DFT results

Crystal, Symmetry, System, Theory, Remark, Result
AgCsTeCl6(11-20) surface, "P312, No. 149", 6.9 Å thick, DFT-r2SCAN, doubtful: it includes the strain energy of another functional's geometry, surface energy 0.13 J m-2
Cs2NbClI5, I4mm, -, DFT-HSE06, -, density of states N(E) averaged over approximately EF ± 0.4 eV 0.336 states/eV per atom
AlIrF6, "R-3, No. 148", "substitutional Ru on the Ir site (Ru_{Ir}), on 1 of 4 sublattice sites", mBEEF, -, total magnetization of the cell 1 μ_B; maximum site-projected spin moment 0.895 μ_B
ordered In0.5Ga0.5AlO3, "C2/c, No. 15", -, DFT (LDA), -, conduction-band effective mass 0.32 m₀
CuAgScY, "P4mm, No. 99", "substitutional Pd on the Cu site (Pd_{Cu}), on 1 of 8 sublattice sites", BEEF-vdW, -, density of states N(E) averaged over approximately EF ± 0.4 eV 0.904 states/eV per atom
NaSr2TlCl6, R3, -, PBE0, -, calculated max. energy gap near EF 6.122 eV; calculated energy gap between occupied and unoccupied states 6.122 eV
NiTi2, -, "(101) film, thickness ≈ 14 Å, indexed as {310} in the underlying cubic cell", DFT-r2SCAN, -, E_vac − EF 3.12 eV
InPt2Pu2, "P4/mbm, No. 127", -, rVV10, not the ground state, density of states N(E) averaged over approximately EF ± 0.4 eV 2.432 states/eV per atom; spin polarisation near the Fermi level 76.05 %; maximum site-projected spin moment 4.831 μ_B
Au2Pd2Mo(10-10) surface, "P-3m1, No. 164", 9.7 Å thick, DFT-r2SCAN, -, mean NN distance 2.680 Å; film thickness measured between the outermost atomic centers 8.807 Å; minimum nearest-neighbour distance 2.457 Å
Pt2B, "P63/mmc, No. 194", "substitutional Ta on the Pt site (Ta_{Pt}), on 1 of 16 sublattice sites", DFT-r2SCAN, -, density of states N(E) averaged over approximately EF ± 0.4 eV 0.459 states/eV per atom
Ni8Mo(1 0 0) surface, "I4/mmm, No. 139", 11.2 Å thick, DFT-PBEsol, "doubtful: the cells may be in different spin or electronic states, so their differences needn't come from the stated change", E_vac − EF 4.93 eV
L10 IrV, -, "substitutional Ni on the vanadium site (Ni_{V}), on 1 of 16 sublattice sites", DFT-r2SCAN, -, substitution energy 0.49 eV